Calculated properties

Compound	System	Theory	Remark	Initial-state C 1s binding-energy shift from the perfect crystal (mean over 2 atoms 2.9 Å from the defect's centre) [eV]	Initial-state C 1s binding-energy shift from the perfect crystal (mean over 2 atoms 3.0 Å from the defect's centre) [eV]	Initial-state C 1s binding-energy shift from the perfect crystal (one atom 3.1 Å from the defect's centre) [eV]	Initial-state C 1s binding-energy shift from the perfect crystal (one atom 3.4 Å from the defect's centre) [eV]	Initial-state C 1s binding-energy shift from the perfect crystal (mean over 2 atoms 3.5 Å from the defect's centre) [eV]	Initial-state C 1s binding-energy shift from the perfect crystal (one atom 4.8 Å from the defect's centre) [eV]
4H-SiC	B substituting for C adjacent to the F interstitial, 4H host, defect of charge 0 at the C site having 4 Si atoms 1.89 Å away	r2SCAN	such values missed their lab check	0.01	-0.12	0.22	-0.33	-0.15	0.50